At the HSEsol level, Rb2HfI3Cl3 (space group Fmm2) (remark: doubtful: it includes the strain energy of another functional's geometry) shows a formation energy referenced to the Fm-3m phases of Rb2HfCl6 and Rb2HfI6 of 12.24 meV atom⁻¹.